First-principles data

Calculations on IrAgLi2Cl6 (space group P-3m1) with DFT (LDA) (remark: doubtful: it includes the strain energy of another functional's geometry) yield an E_f of -1.03 eV atom⁻¹.